CaZrN₂ in No. 166
functional: HSE
calculated band-gap energy: 1.38 eV

ordered Ga₀.₄Al₀.₆N in No. 160
functional: r²SCAN
remark: without LO-TO splitting
top zone-centre optical mode: 853 1/cm

V₈NiPd₂Pt in No. 12
functional: optB88-vdW
remark: doubtful: it includes the strain energy of another functional's geometry
ΔE_f: -0.19 eV/atom

K3HCl2 in P-3m1, +0.75% uniaxial strain along [11-20]
functional: M05
calculated band-gap energy: 5.58 eV

Pd3Au in I4/mmm, at 8 GPa
functional: r²SCAN
unit-cell edge length a: 3.914 Å
lattice parameter c: 7.798 Å
ρ_calc: 14.35 g/cm³
average nearest-neighbour interatomic distance: 2.762 Å
shortest bond length from Au to its first coordination sphere: 2.762 Å
d_max from Au to its first coordination shell: 2.767 Å

Hf₃Ag in No. 123
functional: HSE
ΔE_f: -0.02 eV/atom

ZnSnTe2 in R-3m
functional: GGA-PBEsol
ΔE_f: -0.22 eV/atom

InAu₂ZnGa in No. 156
functional: GGA-PBEsol
D(E) averaged from about 0.2 eV below to about 0.2 eV above E_F: 0.339 states/eV per atom

CaMnCr₄Se₈ in No. 216
functional: HSE
unit-cell edge length a: 10.89 Å
ρ_calc: 4.805 g/cm³
average nearest-neighbour interatomic distance: 2.565 Å
shortest bond length from Ca to its first coordination sphere: 2.706 Å
d_max from Ca to its first coordination shell: 2.706 Å

Eu₂BiSb₂ in No. 71
functional: r²SCAN
incompressibility: 45 GPa

ordered In₀.₆Ga₀.₄P₀.₄Sb₀.₆ in No. 160
functional: optB88-vdW
remark: doubtful: it includes the strain energy of another functional's geometry
ΔE_f: -0.09 eV/atom

ScO₂ in No. 12
functional: WC
calculated E_g^dir: 3.499 eV

Na₃Ag₂AuF₆ in No. 12
functional: DFT-LDA
ΔE_f: -1.92 eV/atom

YIr₂Sn in No. 139
functional: HSE
ΔE_f: -0.69 eV/atom

Rb4ClBr3 in Pm-3m, +2.4% uniaxial strain along [110]
functional: HSE
mean atomic volume: 41.5 Å^3/atom

KNbO₃ in No. 148
functional: r²SCAN
average electronic part of the relative permittivity: 3.588
orientationally averaged refractive index in the long-wavelength limit: 1.894
optical birefringence (extraordinary minus ordinary): -0.322
measured: KNbO3 (Amm2): electronic permittivity 4.69, refractive index 2.3; KNbO3 (orthorhombic, Amm2): size of the birefringence 0.1789 (single crystal, at 532 nm)

Cd2MnS3 in P63mc
functional: PBEsol+DMFT
remark: not the ground state
maximum dynamically screened moment of a d shell in the paramagnetic state: 4.817 Bohr magnetons
largest instantaneous d-shell moment m_inst: 4.835 Bohr magnetons

SrIn2 in Imma
functional: GGA-PBEsol
dimensionless electron–phonon coupling λ_el-ph: 0.339
electron mean free path λ (300 K): 8.447 nm

B2PAs in P-4m2, +0.75% biaxial strain in the (100) plane
functional: HSE
calculated band-gap energy: 1.73 eV

SrMgSi in No. 216
functional: WC
remark: doubtful: it includes the strain energy of another functional's geometry
mixing enthalpy with respect to Fm3̄m Mg₂Si and Fm3̄m Sr₂Si: -28.03 meV per atom

SiCO₄ in No. 1
functional: GGA-PBEsol
mean bond length at the C site for 4-fold coordination: 1.387 Å

AgCuCdSnSeS3 in P1, -1.5% biaxial strain in the (010) plane
functional: DFT-LDA
mean atomic volume: 22.2 Å^3/atom

CaO in P63/mmc
functional: TASK
calculated band-gap energy: 4.80 eV
measured: CaO (rocksalt, Fm-3m): band gap 6.9 eV

VCu in Cmmm, on the lattice of VIr
functional: LAK
D(E) averaged from about 0.2 eV below to about 0.2 eV above E_F: 1.302 states/eV per atom
Fermi velocity averaged over the Fermi surface: 1.818 10⁵ m/s